DFT results

* dissociative electron capture by gaseous Zn(GeH₃)Cl to give Zn(GeH₃)⁻ and atomic chlorine: PBE0-D3(BJ)//ωB97X-D3(BJ) (remark: not checked against measurements) thermochemical threshold energy at 0 K 3.02 eV